First-principles data

AgInSe2 in P4/nmm
functional: r2SCAN
DOS within ~0.4 eV of E_F: 0.269 states/eV per atom

bcc iron in Im-3m, nickel substitutional, 6.25% Ni
functional: PBE
DOS within ~0.4 eV of E_F: 0.917 states/eV per atom
DOS spin polarization near E_F: 1.57 %
net spin magnetization integrated over the cell: 36.72 μB
max. atomic spin moment m_s: 2.442 μB

PtRh in R-3m, neutral vacancy on the rhodium sublattice, 32-atom cell
functional: PBEsol
DOS within ~0.4 eV of E_F: 1.552 states/eV per atom

NbS6Sn2 in P-3m1, phosphorus dopant on a sulfur site (site 3 of 3), 1 in 24
functional: r²SCAN+D3(BJ)
DOS within ~0.4 eV of E_F: 0.213 states/eV per atom